LiLuO2 [I41/amd] by MACE-MPA-0 (machine-learned potential) → formation energy -3.18 eV atom⁻¹
C2TaTi [P4/mmm, no. 123] by PET-MAD-S 1.6 (machine-learned potential) → formation energy -0.95 eV atom⁻¹